Computed values

Task: estimate the DFT-r2SCAN result for an In atom (with a share of the trapped electrons; neighbours O at 2.13, 2.26, 2.32, 2.33 and 2.60 Å; nearest metal In at 2.93 Å; 2.01 Å from the defect) at an O vacancy with one H 4.2 Å away (charge -1; as H on metal; the missing O was bonded to 2 In, 1 Ga and 1 Zn; the metals nearest to the vacant site are In at 1.6 Å, In at 2.0 Å, Zn at 2.2 Å, Ga at 3.3 Å and Ga at 3.4 Å) in InGaZnO<sub>4</sub> in the amorphous state (remark: a learned potential made the glass; metals trap two of the electrons, and in HSE06 such forms are almost never as stable as charge +1).
Answer: defect-induced increase in the s-electron population of the atom's sphere 0.14